Calculated properties

## Ba3SnN [P4/mmm]
HSE results
net spin moment: 0.1 μ_B/atom

## NiAs-type ScTe [P63/mmc]
r2SCAN+rVV10 results
net spin moment: 0.0 μ_B/atom

## CrB-type yttrium monosilicide
r²SCAN results
net spin moment: 0.0 μ_B/atom

## orthorhombic Er2NiS [No. 63]
r²SCAN results
remark: 4f moments left out
net spin moment: 0.0 μ_B/atom

## L21 LaAg2In
r²SCAN results
net spin moment: 0.0 μ_B/atom

## hexagonal Mo4GaAlC2 [No. 187]
r²SCAN results
net spin moment: 0.0 μ_B/atom

## orthorhombic La4PtTe3 [No. 65]
r²SCAN results
net spin moment: 0.0 μ_B/atom

## tetragonal Ti2MoTl [No. 123]
r²SCAN results
remark: the magnetic order is undecided
net spin moment: 0.0 μ_B/atom